Simulation summary

compound	symmetry	case	method	remark	result
Pca2_1 Hf0.5Zr0.5O2:(La,Si) with 12.5% La and 6.25% Si on the cation sublattice and 3.12% charge-compensating V_O on the O sublattice	-	0 GPa, Hf13Zr13La4Si2O62 quasirandom supercell, single configuration	r2SCAN+rVV10	not checked against measurements	unit-cell edge length a 5.347 angstrom; cell length b 5.110 angstrom; c-axis length 5.128 angstrom
Se-substitutional C in freestanding ML GaSe	-	-	hybrid DFT (HSE06)	a charge is only barely stable	charge state with the lowest formation energy at midgap EF 0.00 e; upper limit of the stable charge-state range 1 e; q_min (stable charge states) -1 e
gaseous CF3Br	-	name: bromotrifluoromethane	PBE0-D3(BJ)//ωB97X-D3(BJ)	-	ionization energy without geometry relaxation 11.69 eV
clean Mo(110) surface	-	surface Mo atom (bonded to 10 Mo, and to Cl and Mo of the adsorbate; 0.1 Å above the adsorbate-free surface's top heavy atom; one of 2 alike) beside the adsorbed product of the step MoOCl4 → MoOCl3* + Cl*, adsorption density 0.89 nm⁻²	r2SCAN on r2SCAN+rVV10 geometries	the product may have lower forms	ground-state q_Bader(Mo) 0.13 e; QTAIM charge of Mo in the presence of the core hole, including the hole's charge -0.34 e; spread of the Mo 3d5/2 initial-state shifts across like atoms (highest minus lowest) 0.09 eV
amorphous In-Ga-Zn oxide (In:Ga:Zn = 5:1:6)	-	O atom (neighbours Zn at 1.91 Å (which has 3 O), Zn at 1.99 Å (4 O), Zn at 2.14 Å (4 O), In at 2.32 Å (6 O); 2.78 Å from the defect) at an O vacancy (charge +1; the missing O was bonded to 1 In and 2 Zn; nearest metals Zn at 1.9 Å, Zn at 1.9 Å, In at 2.3 Å, Zn at 2.8 Å and Zn at 3.1 Å)	LAK on r2SCAN geometries	a learned potential made the glass; it may ionize in a larger cell; this form is never the stable one in HSE06	site-projected s spin magnetisation (PAW sphere) 0.005 electrons; p-orbital spin population in the atom's PAW sphere 0.050 electrons
a-SiO2 with a surface OH coverage of 4.1 per nm²	-	reaction MoF6 → MoF5* + F* at a full inhibitor layer of acetic acid (bound by AcOH + OH* → C2H3O2* + H2O; 3.4 per nm²), less one molecule per cell,, in-plane cell area 1.45 nm², pressure of the gas 10 Pa	transition-state theory on r2SCAN+rVV10	not checked against measurements; an unconfirmed saddle; one patch of a glass that a learned potential made; the product can fall back, so it assumes a further step that takes 1 s; the slab has a lower form; with estimated vibrations	log10 of the net turnover frequency in s⁻¹ at 250 °C, neglecting competing reactions -12.6; log10 of the net turnover frequency in s⁻¹ at 400 °C, neglecting competing reactions -12.7; log10 of the net turnover frequency in s⁻¹ at 550 °C, neglecting competing reactions -12.8
the 180° domain wall on (11-20) in wurtzite Al0.917Sc0.083N	-	the armchair inversion boundary, one random arrangement of 240 sites	r2SCAN+rVV10	-	average length of the bonds formed by Al within a ferroelectric domain 1.895 angstrom; average length of the bonds formed by Sc within a ferroelectric domain 2.053 angstrom; average bond length of Al at the domain wall 1.889 angstrom; average bond length of Sc at the domain wall 2.051 angstrom
the gas-phase dissociative electron attachment e⁻ + GeH(OMe)2 → GeH(OMe)⁻ + OCH3	-	-	CCSD(T)//ωB97X-D3(BJ)	not checked against measurements	thermochemical threshold at 0 K 1.58 eV
m-hafnia	-	ruthenium substitutional on hafnium, charge +1, spin 3/2, about C1 symmetry, nucleus: Ru with 6 O at 1.87 to 2.06 Å, part of the defect and with the most spin	r2SCAN on HSE06 geometries	-	spin-up minus spin-down electron count in the atom's Voronoi cell 2.068 electrons
ZB indium(III) phosphide	-	ruthenium at an interstitial site	r2SCAN+rVV10	this charge state isn't settled	nearest-neighbor Ru-P distance (charge state +2) 2.32 angstrom; nearest-neighbor Ru-P distance (charge state +1) 2.33 angstrom
heavily germanium-doped 3C-SiC (F-43m, doping concentration 1.8×10²¹ cm⁻³, 3.7% Si-site substitution)	-	without spin-orbit coupling, periodic arrangement of neutral dopant atoms, undoped bulk r2SCAN cell dimensions	LAK on r2SCAN geometries	not checked against measurements	host-core-aligned shift of the valence band maximum (VBM) with doping 0.019 eV; spectral weight PKm(k) of the valence band edge state 98 %; Ge character at the top of the valence band 1.9 %; shift of the conduction band minimum on doping, referenced to the host atomic cores 0.024 eV; remaining spectral weight at the bottom of the conduction band 99 %; Ge contribution to the conduction band minimum 2.9 %
breakdown of CH3CH already adsorbed on Al/Sc-terminated Al3Sc(111) into CH3* and CH*	-	-	harmonic transition-state theory on rev-vdW-DF2	this method missed its lab check on barriers	log10(kf/s⁻¹) at 200 °C -4.6; log10(kf/s⁻¹) at 300 °C -1.3; log10(kf/s⁻¹) at 400 °C 1.1; log10 of the backward rate constant in site⁻¹ s⁻¹ at 300 °C and unit coverages 2.3
amorphous InGaZnO4 (cooled at 3 K/ps)	-	hydroxyl's O at interstitial H (charge -1; with two electrons trapped on metals)	HSE06 ΔSCF on r2SCAN geometries	a learned potential made the glass; without the cell's charged background, about 0.2 eV higher per unit of positive charge; some sites may ionize in a larger cell; some sites aren't minima in HSE06; most sites include a lasting rearrangement of the glass; most sites are probably less stable than at charge +1	ΔBE(O 1s) vs. the defect-free film's O mean, avg. of the 3 sites bonded to 1 In + 1 Zn 0.15 eV; ΔBE(O 1s) vs. the defect-free film's O mean, avg. of the 3 sites bonded to 1 In + 2 Zn 0.71 eV
gaseous ZnH(NEt2)	-	name: (diethylamido)hydridozinc	ωB97X-D3(BJ)	-	ZPE 3.955 eV
bare W(110)	-	reaction [C2H5S]* + Mo(CO)6 → [C2H5S]Mo(CO)5* + CO at a full inhibitor layer of ethanethiol (bound by EtSH → C2H5S* + ½ H2; 6.1 per nm²), 1.48 nm² cell, gas at 10 Pa	transition-state theory on rev-vdW-DF2//r2SCAN+rVV10	not checked against measurements; from a constrained structure, not a true saddle; with estimated vibrations	log10 of the rate constant from the adsorbed state in s⁻¹ at 250 °C -34.3
wurtzite-type AlN with calcium substituted on 16.7% and silicon on 16.7% of the cation sites	-	zero pressure, one Al32Ca8Si8N48 SQS, single-domain state	DFT (r2SCAN)	the same calculation in r2SCAN+rVV10 missed its lab check	31 component of the piezoelectric strain tensor d -2.3 pm/V; 15 component of the piezoelectric strain tensor d -3.7 pm/V
gas-phase dissociation GaH2(NEt2) → GaH(NEt2) + H	-	-	PBE0-D3(BJ)//ωB97X-D3(BJ)	not checked against measurements	D_0 3.32 eV
amorphous indium gallium zinc oxide with an atomic ratio of In:Ga:Zn = 1:1:4	-	Zn atom (bonded to 4 O at 1.88 to 2.08 Å) (the 3rd highest in coupling of 3 such), non-defective cell, melt-quench realization 2	DFT (r2SCAN)	such values missed their lab check; a learned potential made the glass	⁶⁷Zn quadrupolar coupling constant C_Q -23.3 MHz; η (EFG) 0.74
monoclinic Hf0.5Zr0.5O2, space group P21/c, doped with magnesium (3.12% of cation sites) and containing 1.56% compensating oxygen vacancies	-	epitaxially strained to the (111) plane of the polar phase at 0% biaxial strain, in its own lowest-energy orientation, single Zr16Hf15MgO63 SQS	r2SCAN+rVV10	the monoclinic phase is strongly distorted	effective coordination number (ECN) of O 3.2; average length of bonds to O 2.124 angstrom
superlattice of alternating rutile TiO2 and SiO2 layers in the (110) orientation	-	2 and 2 cation planes in turn, stress-free, space group Pma2	DFT (LDA)	not checked against measurements; its symmetry isn't settled	calculated energy band gap 1.33 eV
4H-silicon carbide	P63mc	pair made of an arsenic substitutional on silicon and an oxygen substitutional on carbon, 4H polytype, +1 charge state, C site with 4 Si neighbors at 1.88–1.90 Å and Si site with 4 C neighbors at 1.88–1.89 Å	DFT (r2SCAN)	-	2-atom average of the C net atomic charge (Bader) at 3.5 Å from the defect center -2.74 e; 2-atom average of the C net atomic charge (Bader) at 3.7 Å from the defect center -2.73 e; 2-atom average of the Si net atomic charge (Bader) at 4.2 Å from the defect center 2.73 e
gas-phase reaction GeMe3(NHEt) → GeHMe3 + HN=CHMe	-	-	ωB97M(2)//PBE0-D3(BJ)	not checked against measurements	ΔrH(298 K) 99.7 kJ mol⁻¹
gas-phase reaction AlEt3 + HF → AlEt2F + C2H6	-	-	transition-state theory on ωB97M-V//PBE0-D3(BJ)	not checked against measurements; the reactants first form a complex; the barrier from the reactants' complex may be much higher	log10(k′/s⁻¹), with k′ the pseudo-first-order rate constant at 100 Pa co-reactant and 200 °C 5.9; log10(k′/s⁻¹), with k′ the pseudo-first-order rate constant at 100 Pa co-reactant and 300 °C 5.4; log10(k′/s⁻¹), with k′ the pseudo-first-order rate constant at 100 Pa co-reactant and 400 °C 5.1
Chevrel-phase Mo3S4	-	r2SCAN-relaxed structure	r2SCAN + spin-orbit coupling + Boltzmann transport with a constant mean free path	the same calculation in r2SCAN missed its lab check; the mean Hall coefficient's sign depends on the scattering that is assumed	ordinary Hall effect (OHE) coefficient in a weak a-axis magnetic field at 295 K (negative for electrons) -2.96 ×10⁻¹⁰ m³/C; 295 K low-field ordinary Hall coefficient (B along c, electrons negative, holes positive) 2.28 ×10⁻¹⁰ m³/C; orientationally averaged weak-field ordinary Hall coefficient at 295 K -1.22 ×10⁻¹⁰ m³/C
zircon (ZrSiO4)	-	zirconium monovacancy, charge -3, spin 1/2, about Cs symmetry, nucleus: Zr with 8 O at 1.97 to 2.38 Å, 2.37 Å from the atom with the most spin	hybrid DFT (HSE06)	this charge is never the stable one; the state is in doubt; the isotropic part is numerically unsure by about 3 MHz; the isotropic part lacks core polarization	smallest-magnitude principal value of the ⁹¹Zr hyperfine tensor 7.35 MHz; ⁹¹Zr principal hyperfine coupling constant of intermediate magnitude 7.90 MHz; ⁹¹Zr hyperfine interaction tensor eigenvalue of greatest magnitude 8.66 MHz
gas-phase dissociation SnMe(NH2) → Sn(NH2) + CH3	-	-	PBE0-D3(BJ)//ωB97X-D3(BJ)	not checked against measurements	D_0 2.40 eV
Nb (niobium metal)	Im-3m	-	RPBE on rescaled r2SCAN geometries	not checked against measurements	bulk ballistic conductance per unit area along [100] at 300 K 1.89 ×10¹⁵ S/m²
native oxide of molybdenum, modeled as amorphous MoO3 with 4.1 OH per nm²	-	ethanol adsorbed, in-plane cell area 1.46 nm², pressure of the gas 10 Pa	transition-state theory on r2SCAN+rVV10	not checked against measurements; one patch of a glass that a learned potential made	lg θeq for molecular adsorption at 250 °C, with no reactions considered -2.4
the reaction AlHBr* → AlBr* + H* on Al-terminated Al3Ti(110)	-	-	harmonic transition-state theory on RPBE//rev-vdW-DF2	-	log10(kf/s⁻¹) at 200 °C 10.0; log10(kf/s⁻¹) at 300 °C 10.6; log10(kf/s⁻¹) at 400 °C 11.0; log10 of the backward rate constant in site⁻¹ s⁻¹ at 300 °C and unit coverages 11.4
gas-phase dissociative electron attachment e⁻ + Ru(allyl)Cl(CO) → RuCl(CO)⁻ + allyl	-	-	B2GP-PLYP-D3(BJ)//ωB97X-D3(BJ)	not checked against measurements	thermochemical threshold at 0 K 0.98 eV
gas-phase reaction Si(NH2)3(NMe2) → Si(NH2)2(NMe2) + NH2	-	-	r2SCAN-D4//PBE0-D3(BJ)	not checked against measurements	bond dissociation enthalpy at 298 K 439.3 kJ mol⁻¹
wurtzite zinc(II) oxide	P63mc	silicon–vacancy pair moving on the zinc sublattice, path: the lowest for long-range travel within one plane, charge 0	hybrid DFT (HSE06)	not checked against measurements	migration energy barrier 2.71 eV